With AM05, we obtain for Fe3NiPt2 (C2/m) (at 9 GPa) a computed VBM–CBM gap of 0.00 eV.

With HSE06 hybrid DFT, we obtain for BaCdNaP (P4/nmm) a computed VBM–CBM gap of 0.00 eV.

With LAK, we obtain for Sr4SnGeO8 (Cmmm) a computed VBM–CBM gap of 3.75 eV.

With WC, we obtain for HgMoO4 (mercuric molybdate) (P2/c) a computed VBM–CBM gap of 1.66 eV.